Computed values

* Pd7H5 (Immm): derived from the RPA on the volume (on r²SCAN's orbitals) density (RPA) 10.79 g/cm3
* MgCN2 (P6_3/mmc): derived from the RPA on the volume (on r²SCAN's orbitals) density (RPA) 2.46 g/cm3